Crystal, System, Theory, Remark, Shortest Si(adsorbate)-O(surface) bond length [angstrom], Smallest H-acceptor separation among surface-donated O-H···F hydrogen bonds [angstrom], Largest change in Si-F bond length on adsorption [angstrom]
SiF2 adsorbed on α-cristobalite SiO2(101) with a mixed termination of 2.4 trimethylsiloxy and 2.4 OH nm⁻², molecularly adsorbed at 0.61 per nm², r²SCAN+rVV10, "distant slab atoms move, so it may depend on the cell's size; one of several forms of this termination; at best metastable, as a reacted form is lower in r2SCAN+rVV10", 2.10, 1.89, 0.044